First-principles data

Compound, Symmetry, Functional, Largest spin moment on one atom [μB]
Li3Co4BiO8, "C2/m, no. 12", r²SCAN, 2.610